MACE-MPA-0 (machine-learned potential) run on Ti3AlN in Pm-3m, -0.75% biaxial strain in the (001) plane finished: strain energy per atom = 1.394 meV/atom, mean in-plane stress σ∥ (positive = tensile) = -2.157 GPa
r²SCAN run on orthorhombic KCu2TaSe4 in Ama2, biaxially strained by +2% in the (010) plane finished: strain energy per atom = 3.059 meV/atom, mean in-plane stress σ∥ (positive = tensile) = 0.989 GPa
SevenNet-l3i5 (machine-learned potential) run on PtCrO2 in C2/m, +3% uniaxial strain along [001], other dimensions held (remark: doubtful) finished: strain energy per atom = 13.20 meV/atom, uniaxial stress (tension positive) = 12.52 GPa
r²SCAN run on tetragonal ThGeSe in I4/mmm, uniaxial strain ∥ [100]: +1.2% finished: strain energy per atom = 1.441 meV/atom, uniaxial stress (tension positive) = 1.607 GPa
PET-OMAD-S (machine-learned potential) run on tetragonal NiAuMg2 in P4/mmm, +1% biaxial (110) strain at constant perpendicular cell length (remark: doubtful: it relaxed to a cell whose proportions differ from the given one's by over 8%) finished: strain energy per atom = 1.843 meV/atom, mean in-plane stress σ∥ (positive = tensile) = 1.869 GPa
PBE+D3(BJ) run on TiMoSe4 in P-6m2, -0.75% uniaxial strain along [0001] finished: strain energy per atom = 0.211 meV/atom, uniaxial stress (tension positive) = -0.440 GPa
SevenNet-l3i5 (machine-learned potential) run on hexagonal Hf3P2S3 in P-62m, uniaxial strain ∥ [11-20]: +1.2% finished: strain energy per atom = 1.394 meV/atom, uniaxial stress (tension positive) = 1.929 GPa
PBE+D3(BJ) run on WMoS2Se2 in P3m1, -1.5% biaxial strain in the (0001) plane finished: strain energy per atom = 6.933 meV/atom, mean in-plane stress σ∥ (positive = tensile) = -4.109 GPa
PET-OMat-S (machine-learned potential) run on CoAg3 in Pmm2, +1.5% uniaxial strain along [100] finished: strain energy per atom = 1.216 meV/atom, uniaxial stress (tension positive) = 1.547 GPa
rigid-ion Morse (force field) run on cubic SrTiO3 in Pm-3m, +2% biaxial strain in the (110) plane, other dimensions held finished: strain energy per atom = 11.69 meV/atom, mean in-plane stress σ∥ (positive = tensile) = 7.391 GPa
DFT-LDA run on tetragonal HfZr3O8 in P-42m, biaxially strained by -1% in the (001) plane finished: strain energy per atom = 3.991 meV/atom, mean in-plane stress σ∥ (positive = tensile) = -6.027 GPa
DFT-LDA run on Sb2Te3, atomically thin sheet, uniaxial strain of -0.8% parallel to the shortest primitive vector finished: strain energy per atom = 0.390 meV/atom, in-plane uniaxial stress (+ tensile, − compressive) = -0.513 N/m
GGA-PBEsol run on monoclinic SnGeSb4Te8 in Cm, biaxially strained by -2.4% in the (001) plane finished: strain energy per atom = 10.61 meV/atom, mean in-plane stress σ∥ (positive = tensile) = -2.119 GPa
PET-MAD-S 1.6 (machine-learned potential) run on trigonal AgAlS2 in P3m1, uniaxial strain ∥ [1-100]: -1% finished: strain energy per atom = 0.522 meV/atom, uniaxial stress (tension positive) = -0.953 GPa
r²SCAN+SOC run on alpha-CsSnI3 in Pm-3m, uniaxial strain ∥ [001]: -1.6% finished: strain energy per atom = 1.676 meV/atom, uniaxial stress (tension positive) = -0.703 GPa
GGA-PBE run on w-BN, [0001] axis strained by +1.5%, remaining dimensions unchanged finished: strain energy per atom = 4.060 meV/atom, uniaxial stress (tension positive) = 14.21 GPa
GFN1-xTB (tight binding) run on willemite-II Si3N4 in I-43d, +2.4% uniaxial strain along [111], other dimensions held finished: strain energy per atom = 7.076 meV/atom, uniaxial stress (tension positive) = 8.910 GPa
PET-OMat-S (machine-learned potential) run on tetragonal CaMgF4 in P4/mmm, +2% biaxial (100) strain at constant perpendicular cell length finished: strain energy per atom = 6.036 meV/atom, mean in-plane stress σ∥ (positive = tensile) = 3.761 GPa
MEAM (force field) run on tetragonal MnFeNi6 in P4/mmm, biaxially strained by +1% in the (001) plane finished: strain energy per atom = 1.666 meV/atom, mean in-plane stress σ∥ (positive = tensile) = 2.339 GPa
GFN1-xTB (tight binding) run on SiSn in P3m1, -2% biaxial strain in the (11-20) plane finished: strain energy per atom = 5.824 meV/atom, mean in-plane stress σ∥ (positive = tensile) = -1.677 GPa
vdW-DF-C09 run on TiO2-II in Pbcn, +1% uniaxial strain along [001], other dimensions held finished: strain energy per atom = 1.172 meV/atom, uniaxial stress (tension positive) = 3.667 GPa
SevenNet-l3i5 (machine-learned potential) run on hexagonal ZrN in P6_3/mmc, uniaxial strain ∥ [1-100]: -1% finished: strain energy per atom = 1.307 meV/atom, uniaxial stress (tension positive) = -3.415 GPa
GFN1-xTB (tight binding) run on GaN, biaxially strained by -1.5% in the (0001) plane finished: strain energy per atom = 4.037 meV/atom, mean in-plane stress σ∥ (positive = tensile) = -3.374 GPa
GGA-PBE run on paraelectric LiNbO3, biaxially strained by +0.5% in the (11-20) plane finished: strain energy per atom = 0.479 meV/atom, mean in-plane stress σ∥ (positive = tensile) = 1.539 GPa
PET-OMat-S (machine-learned potential) run on monoclinic Si7Ge4Sn3 in Cm, biaxially strained by +2.4% in the (010) plane finished: strain energy per atom = 11.48 meV/atom, mean in-plane stress σ∥ (positive = tensile) = 3.075 GPa
GGA-PBEsol run on CuAu-I ordered InGaAs2, biaxially strained by +1.5% in the (001) plane finished: strain energy per atom = 2.982 meV/atom, mean in-plane stress σ∥ (positive = tensile) = 1.258 GPa
GGA-PBE run on rhombohedral Sc3Al2N5 in R-3m, [11-20] axis strained by +1.5%, remaining dimensions unchanged finished: strain energy per atom = 2.856 meV/atom, uniaxial stress (tension positive) = 6.128 GPa
SevenNet-l3i5 (machine-learned potential) run on hexagonal MnCoGe, biaxially strained by +1.6% in the (0001) plane finished: strain energy per atom = 6.628 meV/atom, mean in-plane stress σ∥ (positive = tensile) = 5.110 GPa
PET-OMat-S (machine-learned potential) run on rutile GeO2 in P42/mnm, +0.75% uniaxial strain along [110] finished: strain energy per atom = 0.586 meV/atom, uniaxial stress (tension positive) = 2.570 GPa
MACE-MPA-0 (machine-learned potential) run on hexagonal Pt6Si2Ge in P-6, [0001], [11-20] shear strain component = +1.8% finished: strain energy per atom = 0.706 meV/atom, shear stress σs = 0.831 GPa
r²SCAN run on rock-salt NaF, +2% biaxial (001) strain at constant perpendicular cell length (remark: doubtful) finished: strain energy per atom = 2.953 meV/atom
GFN1-xTB (tight binding) run on Al2PAs in R3m, -0.5% uniaxial strain along [0001] finished: strain energy per atom = 0.187 meV/atom, uniaxial stress (tension positive) = -0.558 GPa